At the DFT-PBEsol level, titanium aluminide (TiAl) (P-3m1, trigonal) (2:2 superlattice) shows a density of states within about 0.4 eV of the Fermi level of 0.786 states/eV per atom, a Drude plasma energy (mean over directions) of 4.380 eV, a Drude plasma energy (in the basal plane) of 5.050 eV, a Drude plasma energy (along c) of 2.558 eV, a resistivity times mean free path, ρλ (mean over directions) of 11.07 10⁻¹⁶ Ω m² and a resistivity times mean free path, ρλ (in the basal plane) of 8.397 10⁻¹⁶ Ω m².

At the DFT (LDA) level, Mg3ScB8 (P6/mmm, hexagonal) shows a density of states within about 0.4 eV of the Fermi level of 0.170 states/eV per atom.

According to DFT (LDA), hexagonal hafnium diboride has a density of states within about 0.4 eV of the Fermi level of 0.089 states/eV per atom.

At the DFT-PBEsol level, ordered Ta0.5Nb0.5Ir3 (Fm-3m, cubic) shows a density of states within about 0.4 eV of the Fermi level of 0.408 states/eV per atom, a shear modulus (Hill average) of 229.7 GPa, a Young's modulus (Hill average) of 566.5 GPa, a highest zone-centre vibration of the computed cell of 219.8 cm⁻¹, an energy of mixing from TaIr3 and NbIr3 in the Pm-3m structure of 0.023 meV/atom and a Poisson's ratio (Hill average) of 0.233.